Calculated properties

When an O vacancy with added H near the interface of amorphous HfO2 on amorphous In2O3 (0.0 Å into the amorphous HfO2 from interface 1) is calculated with r2SCAN (remark: one site in one model; one charge is only metastable; the passivant doesn't stay bonded at the defect; the defect moves or rebonds away from this site; its depth differs with its charge; the same calculation in HSE06 missed its lab check), the +3/+1 CTL referenced to the VBM of amorphous In2O3 is 2.31 eV.